DFT results

wurtzite AlN (P63mc), germanium incorporated on the aluminum sublattice adjacent to oxygen incorporated on the nitrogen sublattice (Ge(Al)–O(N)), charge -1, spin 1/2, about C1 symmetry, nucleus: Al with 4 N at 1.87 to 1.90 Å, 5.04 Å from the atom with the most spin by HSE06 (remark: this charge is never the stable one; the isotropic part lacks core polarization) -> isotropic ²⁷Al hyperfine coupling a 16.7 MHz, axial ²⁷Al hyperfine coupling b (A∥ = a + 2b) 1.07 MHz
BBr3 + (CH3)3CNH2 → BBr2NHC(CH3)3 + HBr (gas-phase protonolysis) by ωB97X-D3(BJ) -> B-Br distance (reacting bond in the first reactant) 1.89 Å, B-Br Mayer bond order (reacting bond in the first reactant) 1.38, Hirshfeld charge on the B in the first reactant 0.09 e, H-N distance (reacting bond in the second reactant) 1.02 Å, H-N Mayer bond order (reacting bond in the second reactant) 0.99
α-cristobalite SiO2(101) with a single-silanol density of 4.9 nm⁻², gain peak (mostly the O-H stretch of weakly hydrogen-bonded OH bonded to Si) in the infrared difference spectrum (after less before, reacting groups only, field normal to the surface, 20 cm-1 line width) of the step O-SiMe3* + Al2Me6 → O-Al2Me5* + SiMe4 (earlier: SiMe3(NMe2) binds at O-H and loses NMe2 as HNMe2), computational cell 1.6 nm² in area by r2SCAN+rVV10 (remark: such values missed their lab check in r2SCAN+rVV10; the product may have lower forms) -> harmonic wavenumber 3713 cm-1
non-crystalline In–Ga–Zn oxide with [In]:[Ga]:[Zn] = 4:2:3, Zn atom (neighbours O at 1.91, 1.95 and 2.09 Å; H at 1.68 Å; nearest metal In at 3.03 Å; 1.68 Å from the defect) at an O vacancy holding one H (charge 0; as H on metal; the missing O was bonded to 1 In, 1 Ga and 2 Zn; nearest metals Zn at 1.8 Å, Ga at 1.9 Å, Zn at 2.1 Å, In at 2.6 Å and Zn at 3.3 Å) by LAK on r2SCAN geometries (remark: not checked against measurements; a learned potential made the glass; it may ionize in a larger cell; the isotropic part lacks core polarization; this form is never the stable one in HSE06) -> isotropic ⁶⁷Zn hyperfine coupling 7.3 MHz, principal ⁶⁷Zn hyperfine value (smallest in size) 5.1 MHz, principal ⁶⁷Zn hyperfine value (middle in size) 6.1 MHz, principal ⁶⁷Zn hyperfine value (largest in size) 10.8 MHz
bare Si0.5Ge0.5(100) surface, buckled-dimer p(2×2) phase, etch step COF2(g) → COF (on 1 Ge and 1 Si) + F (on 1 Si) (COF2 breaking its C-F bond), simulation box with 1.22 nm² in-plane area by r2SCAN+rVV10 (remark: one random arrangement of the alloy; the saddle covers only a later part of the step) -> F-C distance at the transition state (a bond that the reaction breaks) 1.64 Å, lower bound on the transition state's imaginary frequency 331 cm-1
tetragonal Ir1 O2 (P42/mnm), interstitial chlorine diffusion, Cl substitutional on an O site by kick-out in the ground state, highest saddle of [001] migration, Cl coordinated by 6 O + 6 Ir by r²SCAN -> vibrational energy ħω of Cl in the fixed host (lower of two modes across the path) 35 meV, vibrational energy ħω of Cl in the fixed host (higher of two modes across the path) 50 meV
amorphous In-Ga oxide (In:Ga = 1:2), O atom (bonded to 1 In and 2 Ga; 2.96 Å from the defect) at an O vacancy with one H 3.6 Å away (charge -1; as H on metal; the missing O was bonded to 1 In and 2 Ga; the metals nearest to the vacant site are In at 1.5 Å, Ga at 1.7 Å, In at 2.5 Å, Ga at 3.0 Å and Ga at 3.3 Å) by HSE06 on r2SCAN geometries (remark: such values missed their lab check; a learned potential made the glass; metals trap two of the electrons, and in HSE06 such forms are almost never as stable as charge +1) -> quadrupole coupling C_Q of ¹⁷O 5.70 MHz
a bilayer of GaSe-type In2SeTe (Te-In-In-Se from the bottom) on GaSe-type In2SeTe (Se-In-In-Te from the bottom) in AbbA BaaB stacking, sites lettered from the bottom, anions in capitals by rev-vdW-DF2 with spin-orbit coupling (remark: not checked against measurements) -> computed band gap 0.52 eV
amorphous ternary oxide containing gallium and zinc in a mole ratio of 2 to 1, O atom (bonded to 1 Ga and 2 Zn; 2.46 Å from the defect) at an O vacancy holding two H (charge +2; as one H on metal and a hydroxyl; the missing O was bonded to 2 Ga and 1 Zn; nearest metals Ga at 1.8 Å, Ga at 1.9 Å, Zn at 3.2 Å, Ga at 3.4 Å and Ga at 3.5 Å) by r²SCAN (remark: such values missed their lab check; a learned potential made the glass) -> quadrupole coupling C_Q of ¹⁷O 4.73 MHz, field-gradient asymmetry η 0.21
rhombohedral LaAlO3, iron incorporated on the aluminum sublattice (Fe(Al)), total spin moment of 5 μB in the 0 charge state and 4 μB in the -1 charge state by DD-r2SCAN (remark: from an extrapolated curve; such barriers missed their lab check, and real ones can be far lower) -> classical capture barrier from the configuration-coordinate curves (electron capture at charge 0) 0.20 eV
amorphous Si2N2O with 1.7 NH2, 3.4 OH and 3.4 NH per nm², etch step (*NH)2(*O)SiF + HF(g) + HF(g) → (*NH)2SiF2 + *OH + HF(g) (HF breaking the Si-O back bond, with a second HF as the proton's relay), at the Si that starts bonded to F at 1.59, O at 1.64, N at 1.69 and N at 1.71 Å, whose 1.64 Å bond breaks, 1.18 nm² cell by r2SCAN+rVV10 (remark: its edge-sharing tetrahedra may be unusually reactive; one patch of a glass that a learned potential made; one site of one small amorphous model; the surface is metastable, as it has a lower form) -> length of the new Si-F bond in the product 1.58 Å, length of the new O-H bond in the product 0.98 Å
baddeleyite (ZrO2), nitrogen incorporated on the oxygen sublattice adjacent to titanium incorporated on the zirconium sublattice (N(O)–Ti(Zr)), charge +4, at a 3-fold site of O, C1 symmetry, atom: the defect's N, with 2 O and 2 Zr as neighbours by r²SCAN -> single-atom (Einstein) wavenumber (stiffest axis, with all other atoms held) 931 cm-1, single-atom (Einstein) wavenumber (middle axis, with all other atoms held) 739 cm-1, single-atom (Einstein) wavenumber (softest axis, with all other atoms held) 312 cm-1
InP(110) (clean surface), surface In atom (bonded to 3 P, and to O of the adsorbate; 2.5 Å below the adsorbate-free surface's top heavy atom) beside intact adsorbed O2, θ = 0.68 nm⁻² by r2SCAN ΔSCF on r2SCAN+rVV10 geometries (remark: its lab check passed, but had no case like this; a bond of the surface opens) -> core-level In 3d5/2 binding-energy shift (relative to the substrate's own line) 0.15 eV, initial-state part of the In 3d5/2 shift (relative to the substrate's own line) -0.02 eV, final-state (screening) part of the In 3d5/2 shift (relative to the substrate's own line) 0.17 eV
the gas-phase insertion TaI5 + SiHCl → Ta(SiHClI)I4 by PW6B95-D3(BJ)//ωB97X-D3(BJ) (remark: the same calculation in ωB97M-V missed its lab check on transition metals' reaction enthalpies; the bond is only partly broken in the product) -> reaction enthalpy at 298 K -202.6 kJ/mol
wurtzite GaN, arsenic incorporated on the nitrogen sublattice adjacent to calcium incorporated on the gallium sublattice (As(N)–Ca(Ga)), minimum-energy configuration at every charge state by DD-r2SCAN (remark: not checked against measurements) -> transition level above valence band (+2/+1) 0.77 eV, pressure coefficient of the transition level's height above the valence band (+2/+1) 5 meV/GPa, pressure coefficient of the transition level's depth below the conduction band (+2/+1) 33 meV/GPa
(0001)-oriented β-Si3N4 with surface concentrations of 6.0 × 10¹⁴ NH2/cm² and 6.0 × 10¹⁴ NH/cm², Cl atom (in a molecule with no bond to the surface; bonded to Hf; one of 2 alike) of intact adsorbed HfCp2Cl2, θ = 0.67 nm⁻² by HSE06 ΔSCF on r2SCAN+rVV10 geometries (remark: not checked against measurements) -> core-level Cl 2p3/2 binding-energy shift (relative to Cl bonded to Hf in gaseous HfCp2Cl2) -1.09 eV